Simulation summary

compound & space group & system & functional & remark & result \\
\hline
Ga2AsSb & R3m & (11-20) surface, 10.4 Å film & r²SCAN & doubtful: it includes the strain energy of another functional's geometry & γ_surf 0.6 J/m² \\
ordered MoS0.5Se1.5 & P3m1 & Cl substitutional on S (Cl_S), 1/4 substitution & optB88-vdW & - & theoretical width of the largest electronic gap close to E_F 0.519 eV; theoretical highest occupied to lowest unoccupied eigenvalue gap 0.000 eV \\